DFT results

Crystal, Space group, System, Theory, Calculated Eg [eV]
rhombohedral TiTaCN, #160, "(11-20) facet, d_slab = 7.7 Å", DFT-PBEsol, 0.0
tetragonal Pt₂CuGa, #139, "(100) facet, d_slab = 9.9 Å", r²SCAN+SOC, 0.0